Calculated properties

Y2TiSnO6 [P2_1/m, #11] / r2SCAN+rVV10 / density 5.24 g/cm³ / energy above competing phases 35 meV/atom / cohesive energy 6.73 eV/atom
orthorhombic InS / r2SCAN+rVV10 / density 5.15 g/cm³ / cohesive energy 3.57 eV/atom; vs experimental value: density = 5.2 g/cm³ (orthorhombic, 298 K)
Ag5S3 [P2_1/m, #11], spin polarization neglected / r2SCAN+rVV10 / volume 22.1 Å³ per atom
GaCl2F [P-1, #2] / r2SCAN+rVV10 / volume 21.7 Å³ per atom